Simulation summary

crystal  space group  case  theory  remark  result
SrPd₂Zn₃  P6/mmm, #191  -  r²SCAN with the coupling to phonons  -  Sommerfeld coefficient γ in r2SCAN, with any correction for spin-orbit coupling 8.09 mJ/(mol K²)
B2 YRh  Pm3̄m, #221  (221) face  r²SCAN  -  surface energy 1.52 J/m²
MgRu2Si2  I4/mmm  -  r²SCAN  -  volume 15.7 Å³ per atom
Mo₅Ge₃  I4/mcm, #140  (211) face  GGA-PBEsol  -  surface energy 2.12 J/m²
Sn₅Te₆  C2/m, #12  -  HSE  -  density 6.29 g/cm³; energy above competing phases 26 meV/atom
praseodymium gallate  R3̄c, #167  -  DD-RSH-CAM  4f levels left out  calculated excess of the least direct gap over the band gap by DD-RSH-CAM 0.05 eV
BeCdPb₂As₄  I4̄2m, #121  -  r²SCAN+rVV10  -  free path beyond which half of the heat is carried at 300 K by the Boltzmann equation in r2SCAN 175.8 nm; share of the heat-carrying phonons' scattering that is by four-phonon collisions at 300 K by the Boltzmann equation in r2SCAN 15.8 %; rise in the lattice thermal conductivity in r2SCAN with dispersion forces at 300 K with one isotope of each element 0.9 %
Nb₃C₂  C2/m, #12  -  r²SCAN+rVV10  -  plasma frequency along a 4.06 eV; plasma frequency along b 3.36 eV; plasma frequency along c 3.66 eV; highest plasma frequency of any direction 4.12 eV